DFT results

r2SCAN+rVV10 with HSE06 band edges gives a Ge dopant on a S site (Ge_S) in 2H-WS2 in P63/mmc a unpaired electrons (charge 0) of 2, a unpaired electrons (charge -1) of 1 and a unpaired electrons (charge -2) of 0.00.
r2SCAN with HSE06 band edges gives a F dopant on an O site (F_O) in K3VO3S in P21/m (site 2e at 0.69 0.25 0.52) a unpaired electrons (charge +1) of 0.00 and a unpaired electrons (charge 0) of 1.
r2SCAN with HSE06 band edges gives a Ge dopant on a B site (Ge_B) in Ag3BO3 in R-3c a unpaired electrons (charge +1) of 0.00, a unpaired electrons (charge 0) of 1 and a unpaired electrons (charge -1) of 0.00.
r2SCAN+rVV10 with HSE06 band edges gives a Se monovacancy (V_Se) in potassium copper niobium selenide KCu2NbSe4 in Ama2 (site 4b at 0.25 0.29 0.49) (remark: further charges may be stable) a unpaired electrons (charge +1) of 1, a unpaired electrons (charge 0) of 0.00 and a unpaired electrons (charge -1) of 1.